Computed values

When beta-trisilicon tetranitride (P6_3/m) (at 16 GPa) is calculated with GGA-PBE, the calculated direct band gap is 4.517 eV. As measured, Si3N4 (γ, spinel, Fd-3m) at ambient pressure has a band gap of 5.05 eV (direct).

We ran PBEsol+U on the calcium titanium manganese oxide Ca2TiMnO6 (Fm-3m) (on the lattice of Sr2TiMnO6) (remark: doubtful) and found that its directional harmonic mean hole mass ⟨1/mh*⟩⁻¹ is 1.122 mₑ.

When EuSr3Ta2O9 (P-3m1) is calculated with PBE+U, the formation energy from the elements is -3.4 eV atom⁻¹.

When CsSe2O6 (Fd-3m) is calculated with r2SCAN+D4, the DOS within ~0.4 eV of EF is 0.061 states/eV per atom, the Voigt–Reuss–Hill shear modulus is 96.14 GPa, the modulus of elasticity (Hill average) is 233.4 GPa, the second-order elastic constant C11 is 261.3 GPa, the second-order elastic constant C12 is 72.41 GPa and the second-order elastic constant C13 is 74.69 GPa.